Computed values

HISS gives Ag on the Ga site (Ag(Ga)) in α-GaN (total magnetic moment 2 μB for q = 0 and 1 μB for q = -1) (remark: such values missed their lab check) an emission linewidth at 0 K for electron capture by the 0 charge state of 0.37 eV and an emission FWHM at 0 K for hole capture in charge state -1 of 0.36 eV.
PBE0-D3(BJ)/SMD//B3LYP-D4 gives HF2⁻-mediated Si–N bond scission in the SiCN model cluster Si(CH3)(OH)2-NHSiH3 in water (microsolvated by 3 extra waters, 1 mol/L etchant, associative route) (remark: this method missed its lab check; in ωB97M-V/SMD it lies below a neighboring minimum, so is no barrier from that side) a ΔG_TS2 relative to the free reactants (Si-N breaking, T = 25 °C) of 18.7 kJ mol⁻¹.
r2SCAN+rVV10 predicts that wurtzite AlN with Sc on 16.7% of the cation sites ((0001) film at +3% biaxial strain, one quasi-random Al40Sc8N48 cell, uniform polarization reversal through the layered hexagonal structure) (remark: this method missed its lab check; real films switch at far lower fields) has an intrinsic Ec from the steepest slope of the path (forward) of 16.7 MV/cm and a homogeneous-switching coercive field from the path's steepest slope, backward of 16.8 MV/cm.
r2SCAN ΔSCF predicts that the vacancy–As complex (V(O)–As(Si)) in low quartz (SiO2) (charge -1, atom: Si with 3 O at 1.65 to 1.68 Å and 1 As at 2.60 Å, 1.6 Å from the defect) (remark: such values missed their lab check; the frozen core may make Si's shifts 10 to 20% too large) has a change in silicon 2p binding energy from its perfect-crystal value of -2.74 eV, an initial-state contribution to the Si 2p core-level shift relative to the perfect crystal of -1.85 eV and a final-state contribution to the Si 2p core-level shift relative to the perfect crystal of -0.89 eV.
r2SCAN predicts that an In atom (bonded to 6 O; 2.60 Å from the defect) at an O vacancy holding one H (charge +1; as H on metal; the missing O was bonded to 4 In; nearest metals In at 2.0 Å, In at 2.3 Å, In at 2.6 Å, In at 2.6 Å and In at 3.5 Å) in In-Ga-Zn oxide (amorphous, 4:1:1 metal atomic ratio) (remark: such values missed their lab check, which had only other elements; a learned potential made the glass) has a ¹¹⁵In C_Q of 281 MHz and an EFG tensor asymmetry of 0.43.
optB88-vdW//rev-vdW-DF2 gives CH3N(a) → CH3(a) + N(a) on the Co(0001) facet (remark: not checked against measurements) a ΔE_rxn (species adsorbed separately) of 0.20 eV.
r2SCAN+rVV10 predicts that Cl-for-Se substitution in a freestanding 2H-phase WSe2 monolayer (remark: not checked against measurements) has an E_f(q = 0), Cl2 gas and solid Se references of 1.10 eV.
RPBE on rescaled rev-vdW-DF2 geometries gives the Cu(111) slab with a single Pt-for-Cu substitution at 2.1 Å depth (remark: the same calculation in rev-vdW-DF2 missed its lab check on pure metals) a reaction energy ΔE for host + Pt(s) → Pt-substituted host + Cu(s) of -0.52 eV and a segregation energy E_seg with respect to the same type of site at a depth of 4.1 Å (negative if this site is favoured) of 0.11 eV.